Simulation summary

Within r²SCAN+rVV10, yttrium rhodium selenide (YRhSe₃) in C2/m (non-spin-polarized) is found to have a formation energy of -1.20 eV/atom. Within r²SCAN+U, Cu₂SiO₄ in P4₂/mcm is found to have a bulk modulus of 119 GPa.